First-principles data

According to evGW@r²SCAN, Sc4Si3GeO14 (space group R-3m) has a computed Eg of 7.15 eV. At the DFT (LDA) level, the Hf-Re-Rh compound Hf₂ReRh (space group P4/mmm) (on the lattice of Hf2MnRh) shows a computed Eg of 0.00 eV. At the DSH level, Sc₂GaAlN₄ (scandium gallium aluminum nitride) (space group I4̄) (-1.5% uniaxial strain along [110]) shows a computed Eg of 4.63 eV. At the DFT-HSE06 level, Sn₃Si₂GeN₈ (space group Cm) (at 5 GPa) shows a computed Eg of 2.54 eV. At the DFT-r2SCAN level, SrLuAgSSe₂ (space group Cmcm) (on the lattice of SrScAgSSe2) shows a computed Eg of 1.74 eV. According to HISS, the Mg-Sn compound Mg₄Sn₃ (space group Immm) (at 0.5 GPa) has a computed Eg of 0.00 eV. According to HSE06+D3(BJ), NbSiSe (space group P4/nmm) (-1.6% biaxial strain in the (001) plane) has a computed Eg of 0.00 eV. At the PBEsol+SOC level, the Co-Pt compound Co₇Pt (space group Fm3̄m) shows a computed Eg of 0.00 eV. According to DFT-HSE06, Hg₃RbNa₂BiAs (space group P3m1) has a computed Eg of 0.00 eV. At the r²SCAN0 level, C₁₀H₈BCl₂N₂ (space group P1̄) (at 2 GPa) shows a computed Eg of 1.00 eV. According to rMS-RPBEl, the Zr-Ir compound ZrIr₇ (space group Fm3̄m) (+1% uniaxial strain along [110]) has a computed Eg of 0.00 eV. At the CAM-B3LYP level, CuNb₁₃O₃₃ (copper niobium oxide) (space group C2/m) (+4.5% biaxial strain in the (100) plane, other dimensions held) (remark: doubtful: the k-mesh, or the interpolation on it, may be too coarse) shows a computed Eg of 5.95 eV. At the DFT-HSE06 level, InZnI₃ (indium zinc iodide) (space group C2/m) shows a computed Eg of 3.35 eV. At the TPSS level, RbCaH3 (space group Pm-3m) (+1.6% biaxial strain in the (001) plane) shows a computed Eg of 3.67 eV. According to DFT (LDA), Ca₄SbBr₅ (space group C2/m) (+3% uniaxial strain along [010]) has a computed Eg of 1.49 eV. At the HSE06@PBE level, Ge₃Si (space group C2/m) (+1% uniaxial strain along [100]) shows a computed Eg of 0.89 eV. According to SOGGA, the Sr-Zn-In compound SrZnIn (space group C2/m) has a computed Eg of 0.00 eV. According to HSE06+D3, CSe2 (space group Pnma) has a computed Eg of 3.24 eV. According to rev-vdW-DF2, LaH₂Br (space group R3̄m) (+2.25% shear strain between [11-20] and [0001]) has a computed Eg of 2.29 eV. At the DFT-r2SCAN level, CdZnTe₂ (cadmium zinc telluride) (space group P3m1) shows a computed Eg of 1.27 eV. At the r²SCANh level, ZnSb₂SeSCl₂ (space group Cm) shows a computed Eg of 1.87 eV. According to optPBE-vdW, La₂Cr₂C₃ (lanthanum chromium carbide) (space group C2/m) has a computed Eg of 0.00 eV. According to HSE06+D3, ZrSnPtSe6 (space group P3m1) (+2% biaxial strain in the (0001) plane) has a computed Eg of 0.50 eV. At the DFT-PBEsol level, YNiO₂ (yttrium nickel oxide) (space group P4/mmm) (on the lattice of LaNiO2) shows a computed Eg of 0.00 eV.